Calculations on Mg2ZnS3 (space group Cmc21) (temperature: 300, grain: 20, mass of: Zn, mass: 112.4) with Boltzmann equation in r2SCAN, with Zn's mass set to 112.4 yield a r2SCAN Boltzmann-transport lattice thermal conductivity κ_lat at 300 K, averaged over x, y and z, with the mass of one element artificially changed of 11.05 W/m·K, a lattice thermal conductivity along the most conductive direction at 300 K (BTE, r2SCAN, atomic mass of one element changed) of 12.77 W/m·K, a lowest directional κL at 300 K (r2SCAN, phonon BTE, mass of one element altered) of 10.07 W/m·K, a r2SCAN-BTE phonon thermal conductivity anisotropy factor (highest/lowest direction) at 300 K after changing the atomic mass of one element of 1.27, an isotopically pure average lattice thermal conductivity at 300 K (r2SCAN, BTE, one element's mass changed) of 11.50 W/m·K and a mean relative phonon linewidth at 300 K (BTE, r2SCAN, one element's mass changed) of 0.95 %.
Calculations on Al3Sr3N5 (space group No. 2) (temperature: 300, mass of: Sr, mass: 40.1) with Boltzmann equation in r2SCAN, with Sr's mass set to 40.1 yield a r2SCAN Boltzmann-transport lattice thermal conductivity κ_lat at 300 K, averaged over x, y and z, with the mass of one element artificially changed of 7.32 W/m·K, a lattice thermal conductivity along the most conductive direction at 300 K (BTE, r2SCAN, atomic mass of one element changed) of 8.81 W/m·K, a lowest directional κL at 300 K (r2SCAN, phonon BTE, mass of one element altered) of 6.47 W/m·K, a r2SCAN-BTE phonon thermal conductivity anisotropy factor (highest/lowest direction) at 300 K after changing the atomic mass of one element of 1.36, an isotopically pure average lattice thermal conductivity at 300 K (r2SCAN, BTE, one element's mass changed) of 7.33 W/m·K and a mean relative phonon linewidth at 300 K (BTE, r2SCAN, one element's mass changed) of 1.20 %.
Calculations on ZnMgTeSe (space group No. 156) (temperature: 300, mass of: Se, mass: 32.1) with Boltzmann equation in r2SCAN, with Se's mass set to 32.1 yield a r2SCAN Boltzmann-transport lattice thermal conductivity κ_lat at 300 K, averaged over x, y and z, with the mass of one element artificially changed of 13.79 W/m·K, a lattice thermal conductivity along the most conductive direction at 300 K (BTE, r2SCAN, atomic mass of one element changed) of 15.55 W/m·K, a lowest directional κL at 300 K (r2SCAN, phonon BTE, mass of one element altered) of 10.29 W/m·K, a r2SCAN-BTE phonon thermal conductivity anisotropy factor (highest/lowest direction) at 300 K after changing the atomic mass of one element of 1.51, an isotopically pure average lattice thermal conductivity at 300 K (r2SCAN, BTE, one element's mass changed) of 14.44 W/m·K and a mean relative phonon linewidth at 300 K (BTE, r2SCAN, one element's mass changed) of 1.06 %.
With Boltzmann equation in r2SCAN, with As's mass set to 50.9, we obtain for scheelite-type LuAsO4 (temperature: 300, grain: 20, mass of: As, mass: 50.9) a r2SCAN Boltzmann-transport lattice thermal conductivity κ_lat at 300 K, averaged over x, y and z, with the mass of one element artificially changed of 9.24 W/m·K, a lattice thermal conductivity along the most conductive direction at 300 K (BTE, r2SCAN, atomic mass of one element changed) of 10.35 W/m·K, a lowest directional κL at 300 K (r2SCAN, phonon BTE, mass of one element altered) of 7.01 W/m·K, a r2SCAN-BTE phonon thermal conductivity anisotropy factor (highest/lowest direction) at 300 K after changing the atomic mass of one element of 1.48, an isotopically pure average lattice thermal conductivity at 300 K (r2SCAN, BTE, one element's mass changed) of 9.25 W/m·K and a mean relative phonon linewidth at 300 K (BTE, r2SCAN, one element's mass changed) of 1.10 %.
With Boltzmann equation in r2SCAN, with Hf's mass set to 47.9, we obtain for InTiHfN (space group No. 164) (temperature: 300, mass of: Hf, mass: 47.9) (remark: without scattering by electrons; metallic, and in good metals electrons carry most of the heat; the lattice part leaves out scattering by electrons, so may be too high) a r2SCAN Boltzmann-transport lattice thermal conductivity κ_lat at 300 K, averaged over x, y and z, with the mass of one element artificially changed of 16.17 W/m·K, a lattice thermal conductivity along the most conductive direction at 300 K (BTE, r2SCAN, atomic mass of one element changed) of 20.36 W/m·K, a lowest directional κL at 300 K (r2SCAN, phonon BTE, mass of one element altered) of 7.77 W/m·K, a r2SCAN-BTE phonon thermal conductivity anisotropy factor (highest/lowest direction) at 300 K after changing the atomic mass of one element of 2.62, an isotopically pure average lattice thermal conductivity at 300 K (r2SCAN, BTE, one element's mass changed) of 16.41 W/m·K and a BTE-calculated LTC along the a axis at 300 K using r2SCAN with one element assigned a different mass of 20.36 W/m·K.
With Boltzmann equation in r2SCAN+rVV10, with Ac's mass set to 88.9, we obtain for InAc3S6 (space group No. 36) (temperature: 300, mass of: Ac, mass: 88.9) a r2SCAN Boltzmann-transport lattice thermal conductivity κ_lat at 300 K, averaged over x, y and z, with the mass of one element artificially changed of 3.40 W/m·K, a lattice thermal conductivity along the most conductive direction at 300 K (BTE, r2SCAN, atomic mass of one element changed) of 3.97 W/m·K, a lowest directional κL at 300 K (r2SCAN, phonon BTE, mass of one element altered) of 2.98 W/m·K, a r2SCAN-BTE phonon thermal conductivity anisotropy factor (highest/lowest direction) at 300 K after changing the atomic mass of one element of 1.34, an isotopically pure average lattice thermal conductivity at 300 K (r2SCAN, BTE, one element's mass changed) of 3.40 W/m·K and a mean relative phonon linewidth at 300 K (BTE, r2SCAN, one element's mass changed) of 1.30 %.
With Boltzmann equation in r2SCAN+rVV10, with N's mass set to 75, we obtain for SnGa2MgN4 (space group No. 121) (temperature: 300, mass of: N, mass: 75.0) a r2SCAN Boltzmann-transport lattice thermal conductivity κ_lat at 300 K, averaged over x, y and z, with the mass of one element artificially changed of 54.02 W/m·K, a lattice thermal conductivity along the most conductive direction at 300 K (BTE, r2SCAN, atomic mass of one element changed) of 54.40 W/m·K, a lowest directional κL at 300 K (r2SCAN, phonon BTE, mass of one element altered) of 53.83 W/m·K, a r2SCAN-BTE phonon thermal conductivity anisotropy factor (highest/lowest direction) at 300 K after changing the atomic mass of one element of 1.01, an isotopically pure average lattice thermal conductivity at 300 K (r2SCAN, BTE, one element's mass changed) of 56.16 W/m·K and a mean relative phonon linewidth at 300 K (BTE, r2SCAN, one element's mass changed) of 0.26 %.
Calculations on ZrSiO4 (space group I41/amd) (temperature: 300, grain: 20, mass of: Si, mass: 74.9) with Boltzmann equation in r2SCAN, with Si's mass set to 74.9 yield a r2SCAN Boltzmann-transport lattice thermal conductivity κ_lat at 300 K, averaged over x, y and z, with the mass of one element artificially changed of 20.68 W/m·K, a lattice thermal conductivity along the most conductive direction at 300 K (BTE, r2SCAN, atomic mass of one element changed) of 24.62 W/m·K, a lowest directional κL at 300 K (r2SCAN, phonon BTE, mass of one element altered) of 18.71 W/m·K, a r2SCAN-BTE phonon thermal conductivity anisotropy factor (highest/lowest direction) at 300 K after changing the atomic mass of one element of 1.32, an isotopically pure average lattice thermal conductivity at 300 K (r2SCAN, BTE, one element's mass changed) of 21.00 W/m·K and a mean relative phonon linewidth at 300 K (BTE, r2SCAN, one element's mass changed) of 0.89 %.
With Boltzmann equation in r2SCAN, with Pb's mass set to 72.6, we obtain for BeZnPb2As4 (space group I-4) (temperature: 300, mass of: Pb, mass: 72.6) (remark: without scattering by electrons) a r2SCAN Boltzmann-transport lattice thermal conductivity κ_lat at 300 K, averaged over x, y and z, with the mass of one element artificially changed of 14.56 W/m·K, a lattice thermal conductivity along the most conductive direction at 300 K (BTE, r2SCAN, atomic mass of one element changed) of 15.16 W/m·K, a lowest directional κL at 300 K (r2SCAN, phonon BTE, mass of one element altered) of 13.38 W/m·K, a r2SCAN-BTE phonon thermal conductivity anisotropy factor (highest/lowest direction) at 300 K after changing the atomic mass of one element of 1.13, an isotopically pure average lattice thermal conductivity at 300 K (r2SCAN, BTE, one element's mass changed) of 14.75 W/m·K and a BTE-calculated LTC along the a axis at 300 K using r2SCAN with one element assigned a different mass of 15.16 W/m·K.
Calculations on Cd5TeS4 (space group I-4m2) (temperature: 300, mass of: Te, mass: 32.1) with Boltzmann equation in r2SCAN, with Te's mass set to 32.1 yield a r2SCAN Boltzmann-transport lattice thermal conductivity κ_lat at 300 K, averaged over x, y and z, with the mass of one element artificially changed of 6.05 W/m·K, a lattice thermal conductivity along the most conductive direction at 300 K (BTE, r2SCAN, atomic mass of one element changed) of 6.69 W/m·K, a lowest directional κL at 300 K (r2SCAN, phonon BTE, mass of one element altered) of 4.77 W/m·K, a r2SCAN-BTE phonon thermal conductivity anisotropy factor (highest/lowest direction) at 300 K after changing the atomic mass of one element of 1.40, an isotopically pure average lattice thermal conductivity at 300 K (r2SCAN, BTE, one element's mass changed) of 6.22 W/m·K and a mean relative phonon linewidth at 300 K (BTE, r2SCAN, one element's mass changed) of 1.17 %.
Calculations on Ac2S3 (space group No. 167) (temperature: 300, mass of: Ac, mass: 114.8) with Boltzmann equation in r2SCAN, with Ac's mass set to 114.8 yield a r2SCAN Boltzmann-transport lattice thermal conductivity κ_lat at 300 K, averaged over x, y and z, with the mass of one element artificially changed of 3.82 W/m·K, a lattice thermal conductivity along the most conductive direction at 300 K (BTE, r2SCAN, atomic mass of one element changed) of 3.97 W/m·K, a lowest directional κL at 300 K (r2SCAN, phonon BTE, mass of one element altered) of 3.52 W/m·K, a r2SCAN-BTE phonon thermal conductivity anisotropy factor (highest/lowest direction) at 300 K after changing the atomic mass of one element of 1.13, an isotopically pure average lattice thermal conductivity at 300 K (r2SCAN, BTE, one element's mass changed) of 3.83 W/m·K and a mean relative phonon linewidth at 300 K (BTE, r2SCAN, one element's mass changed) of 1.80 %.
With Boltzmann equation in r2SCAN+rVV10, with Te's mass set to 79, we obtain for GaZnAgTe3 (space group No. 8) (temperature: 300, mass of: Te, mass: 79.0) a r2SCAN Boltzmann-transport lattice thermal conductivity κ_lat at 300 K, averaged over x, y and z, with the mass of one element artificially changed of 2.88 W/m·K, a lattice thermal conductivity along the most conductive direction at 300 K (BTE, r2SCAN, atomic mass of one element changed) of 3.38 W/m·K, a lowest directional κL at 300 K (r2SCAN, phonon BTE, mass of one element altered) of 2.54 W/m·K, a r2SCAN-BTE phonon thermal conductivity anisotropy factor (highest/lowest direction) at 300 K after changing the atomic mass of one element of 1.33, an isotopically pure average lattice thermal conductivity at 300 K (r2SCAN, BTE, one element's mass changed) of 2.90 W/m·K and a mean relative phonon linewidth at 300 K (BTE, r2SCAN, one element's mass changed) of 2.86 %.
With Boltzmann equation in r2SCAN, with Be's mass set to 24.3, we obtain for CuBe2GaSe4 (space group I-42m) (temperature: 300, mass of: Be, mass: 24.3) a r2SCAN Boltzmann-transport lattice thermal conductivity κ_lat at 300 K, averaged over x, y and z, with the mass of one element artificially changed of 15.13 W/m·K, a lattice thermal conductivity along the most conductive direction at 300 K (BTE, r2SCAN, atomic mass of one element changed) of 16.01 W/m·K, a lowest directional κL at 300 K (r2SCAN, phonon BTE, mass of one element altered) of 13.37 W/m·K, a r2SCAN-BTE phonon thermal conductivity anisotropy factor (highest/lowest direction) at 300 K after changing the atomic mass of one element of 1.20, an isotopically pure average lattice thermal conductivity at 300 K (r2SCAN, BTE, one element's mass changed) of 15.63 W/m·K and a mean relative phonon linewidth at 300 K (BTE, r2SCAN, one element's mass changed) of 0.80 %.
Calculations on ZnNa2GeO4 (space group No. 7) (temperature: 300, mass of: Na, mass: 6.9) with Boltzmann equation in r2SCAN, with Na's mass set to 6.9 yield a r2SCAN Boltzmann-transport lattice thermal conductivity κ_lat at 300 K, averaged over x, y and z, with the mass of one element artificially changed of 7.96 W/m·K, a lattice thermal conductivity along the most conductive direction at 300 K (BTE, r2SCAN, atomic mass of one element changed) of 9.07 W/m·K, a lowest directional κL at 300 K (r2SCAN, phonon BTE, mass of one element altered) of 6.30 W/m·K, a r2SCAN-BTE phonon thermal conductivity anisotropy factor (highest/lowest direction) at 300 K after changing the atomic mass of one element of 1.44, an isotopically pure average lattice thermal conductivity at 300 K (r2SCAN, BTE, one element's mass changed) of 8.07 W/m·K and a mean relative phonon linewidth at 300 K (BTE, r2SCAN, one element's mass changed) of 1.90 %.
With Boltzmann equation in r2SCAN, with Au's mass set to 63.5, we obtain for AuLuO2 (space group No. 166) (temperature: 300, mass of: Au, mass: 63.5) a r2SCAN Boltzmann-transport lattice thermal conductivity κ_lat at 300 K, averaged over x, y and z, with the mass of one element artificially changed of 11.61 W/m·K, a lattice thermal conductivity along the most conductive direction at 300 K (BTE, r2SCAN, atomic mass of one element changed) of 11.61 W/m·K, a lowest directional κL at 300 K (r2SCAN, phonon BTE, mass of one element altered) of 11.61 W/m·K, a r2SCAN-BTE phonon thermal conductivity anisotropy factor (highest/lowest direction) at 300 K after changing the atomic mass of one element of 1.00, an isotopically pure average lattice thermal conductivity at 300 K (r2SCAN, BTE, one element's mass changed) of 11.61 W/m·K and a mean relative phonon linewidth at 300 K (BTE, r2SCAN, one element's mass changed) of 3.29 %.
With Boltzmann equation in r2SCAN, with Sc's mass set to 209, we obtain for zircon-type VScO4 (temperature: 300, mass of: Sc, mass: 209.0) a r2SCAN Boltzmann-transport lattice thermal conductivity κ_lat at 300 K, averaged over x, y and z, with the mass of one element artificially changed of 2.69 W/m·K, a lattice thermal conductivity along the most conductive direction at 300 K (BTE, r2SCAN, atomic mass of one element changed) of 2.89 W/m·K, a lowest directional κL at 300 K (r2SCAN, phonon BTE, mass of one element altered) of 2.59 W/m·K, a r2SCAN-BTE phonon thermal conductivity anisotropy factor (highest/lowest direction) at 300 K after changing the atomic mass of one element of 1.11, an isotopically pure average lattice thermal conductivity at 300 K (r2SCAN, BTE, one element's mass changed) of 2.69 W/m·K and a mean relative phonon linewidth at 300 K (BTE, r2SCAN, one element's mass changed) of 4.18 %.